Computed values

ordered TiSn0.5Ge0.5O4 [Cmmm]; PET-OMAD-S (machine-learned potential); B0: 207 GPa
PtCu2In [I-4m2]; DFT-PBEsol; B0: 166 GPa
ordered In0.25Ga0.75Sb [Amm2]; PET-OMAD-S+D3(BJ) (machine-learned potential); B0: 49 GPa
PdPtGe2 [Pmn21]; DFT-PBEsol; B0: 155 GPa
YHCl2 [P63/mmc]; r2SCAN+D3(BJ); B0: 31 GPa
V4Mo [R-3m]; DFT-PBEsol; B0: 213 GPa
RbVSe2 [I-4m2]; DFT-PBEsol; B0: 32 GPa
LiBSiS4 [I-4]; DFT-PBEsol; B0: 48 GPa
Rb2PdSeS [C2/m]; DFT-PBEsol; B0: 32 GPa
ordered InP0.25As0.25Sb0.5 [Pmm2]; PET-OMat-S+D3(BJ) (machine-learned potential); B0: 49 GPa
Cd2Zr3O8 [C2/m]; PBE0; B0: 124 GPa
Zr2S [P-3m1]; PET-OMAD-S (machine-learned potential); B0: 116 GPa